Calculated properties

[rev-vdW-DF2] RhCl(CO) adsorbed on the Rh(111) surface precovered with 3.0 × 10^14 Cl atoms/cm², 1.01 nm² of surface per periodic cell: shortest adsorbate-surface Rh-Rh bond length = 2.52 Å, closest C(ads)–Rh(surf) contact = 2.01 Å, closest Cl(ads)–Rh(surf) contact = 2.45 Å, d_Rh–C of the adsorbed species = 1.96 Å, d_C–O of the adsorbed species = 1.18 Å, d_Rh–Cl of the adsorbed species = 2.35 Å